DFT results

Rb2NaMnH6 [P-3m1], neutral Rb vacancy, 60-atom cell; PBEsol (remark: doubtful: differences from other cells or methods may come from unequal k-meshes, smearings or other settings); largest spin moment on one atom: 1.876 μB
hexagonal C1 Cr1 Ti1 [No. 189]; HSE06 (remark: doubtful); largest spin moment on one atom: 1.909 μB
monoclinic Ag1 Ba1 Cr1 Te3 [No. 11]; WC; largest spin moment on one atom: 3.361 μB
hexagonal Ca3 O5 Si1 [No. 186], neutral V_{Ca}, 36-atom cell; PBEsol; largest spin moment on one atom: 0.444 μB
tetragonal Ca1 Fe1 O2 [No. 123]; r²SCAN; largest spin moment on one atom: 3.647 μB
Rb2CoI4 [P21/m]; LDA+U; largest spin moment on one atom: 2.454 μB
(010)-oriented orthorhombic Al2 O5 V1 surface [No. 63], 9.3 Å film; HSE06 (remark: doubtful: the run may have ended in a false, metastable or unconverged electronic or spin state); largest spin moment on one atom: 1.229 μB
ferroelectric LiNbO3 [R3c], As substituting for Li, 1 in 8; optB88-vdW; largest spin moment on one atom: 0.000 μB
trigonal Ba1 Cu1 I1 O6 [No. 149]; mBJ; largest spin moment on one atom: 1.104 μB
(10-10)-oriented rhombohedral F6 Li1 Os1 surface [No. 148], 4.6 Å film; WC; largest spin moment on one atom: 2.069 μB
Mn1 O8 Pt3, ultrathin sheet; r²SCAN; largest spin moment on one atom: 2.779 μB
tetragonal ordered Mg0.5Cd0.25Zn0.25O [No. 121], Cu_{Cd}, 1 in 8; r²SCAN (remark: doubtful: the run may have ended in a false, metastable or unconverged electronic or spin state); largest spin moment on one atom: 0.632 μB
(11-20)-oriented rhombohedral Cs1 S2 Tb1 surface [No. 166], 4.1 Å film; PBEsol; largest spin moment on one atom: 5.877 μB
rhombohedral Au1 Cl1 Rb2 [No. 166], S_{Cl}, 1 in 7; PBEsol (remark: doubtful: two programs disagree under PBEsol); largest spin moment on one atom: 0.463 μB
(100)-oriented orthorhombic Cu1 K2 S4 V1 surface [No. 70], 5.3 Å film; r²SCAN; largest spin moment on one atom: 1.744 μB
IrF4 [Fdd2], (010) surface, 16.7 Å film; HSE06; largest spin moment on one atom: 1.549 μB
Fe1 Li1 O6 Pb2, (010)-oriented slab, about 8 Å thick (on the ordered crystal's own axes), with Zr for the outermost Pb; BEEF-vdW; largest spin moment on one atom: 2.845 μB
K2VBr6, (111) film, about 12 Å thick (on the ordered crystal's own axes); HSE06; largest spin moment on one atom: 1.062 μB
delafossite ScCuO2 [No. 166], Ti_{Sc}, 1 in 13; r²SCAN+D3(BJ)-ATM (remark: doubtful: the run may have ended in a false, metastable or unconverged electronic or spin state); largest spin moment on one atom: 0.697 μB
(111)-oriented cubic Mn8 N1 surface [No. 225], 8.2 Å film; HSE06 (remark: doubtful: the run may have ended in a false, metastable or unconverged electronic or spin state); largest spin moment on one atom: 3.952 μB
Ba3Er2O5Cl2 [I4/mmm]; PBEsol; largest spin moment on one atom: 2.850 μB
orthorhombic CuGeO3; MVS (remark: not the ground state; doubtful: the run may have ended in a false, metastable or unconverged electronic or spin state); largest spin moment on one atom: 0.007 μB
(11-20)-oriented hexagonal Co1 O1 surface [No. 186], 8.6 Å film; PBEsol (remark: not the ground state); largest spin moment on one atom: 1.661 μB
(001)-oriented cotunnite-type MnF2 surface [No. 62], 10.3 Å film; vdW-DF2 (remark: not the ground state); largest spin moment on one atom: 4.557 μB
rhombohedral As3 H4 Mn1 N1 S6 [No. 146]; LDA; largest spin moment on one atom: 4.616 μB
rhombohedral Ni3 O6 Pt1 [No. 146]; r²SCAN; largest spin moment on one atom: 1.606 μB
monoclinic Ba1 F5 Ti1 [No. 15]; PBEsol; largest spin moment on one atom: 0.735 μB
GdAlO3 [R-3c]; BEEF-vdW; largest spin moment on one atom: 6.761 μB; vs expt.: GdAlO3 (Pnma): ordered moment 6.1 μB (for Gd, below 0.83 of the Néel temperature, neutron diffraction)
(10-10)-oriented trigonal Br6 Cr1 Li1 Rb2 surface [No. 164], 6.3 Å film; r²SCAN; largest spin moment on one atom: 2.962 μB
tetragonal Mn4 N3 [No. 139]; HISS; largest spin moment on one atom: 3.872 μB
triclinic F12 Ni1 V2 [No. 2]; r²SCAN; largest spin moment on one atom: 1.754 μB
(100)-oriented tetragonal Cu2 Mn1 S4 Si1 surface [No. 121], 10.6 Å film; WC; largest spin moment on one atom: 3.985 μB